InGaZnO4 (amorphous, quench rate = 3 K/ps), Zn atom (neighbours O at 1.85, 1.94, 2.06 and 2.08 Å; nearest metal In at 2.98 Å), quenched, defect-free, sample ID 7
functional: r2SCAN
remark: not checked against measurements; a learned potential made the glass
initial-state Zn 1s core-level shift (CLS) from the mean Zn binding energy in the defect-free film: 0.43 eV